Simulation summary

Within r2SCAN+rVV10, the reaction O-H* + O-SiPh(OMe)2* → (O)2SiPh(OMe)* + MeOH (later ligand exchange; following O-H* + SiPh(OMe)3 → O-SiPh(OMe)2* + MeOH; the grafted Si is bonded to one O of the surface) on amorphous SiO2 with 4.1 OH groups per square nanometer (in-plane supercell area 1.45 nm²) (remark: one patch of a glass that a learned potential made) is found to have a d(H–O) at the TS (bond formed) of 1.10 Å, a d(Si–O) at the TS (bond formed) of 2.20 Å, a TS bond length of the O–H bond that is cleaved of 1.33 Å, a TS bond length of the Si–O bond that is cleaved of 1.81 Å and a lower bound on ν_imag at the transition state of 515 cm^-1.